Calculated properties

crystal, space group, case, theory, result, measured
rock-salt ZrN, Fm-3m, "O substituting for N, 1 in 27", PBEsol, lattice constant a 4.551 Å; mean distance from the doped site to its 6 nearest neighbours 2.341 Å; change in volume per atom 0.005 %, -
hcp Rh, No. 194, -, PBE, lattice constant a 2.727 Å; lattice constant c 4.386 Å; density 12.10 g/cm³; mean distance to the nearest neighbour 2.700 Å; shortest distance between two atoms 2.700 Å, Rh (Fm-3m): density = 12.41 g/cm³ (wrought metal)
Zn2MgAu3, No. 164, -, SevenNet-l3i5 (machine-learned potential), energy of formation -0.36 eV per atom, -
CuLaSrO4, No. 107, -, LDA, volume 12.5 Å³ per atom, -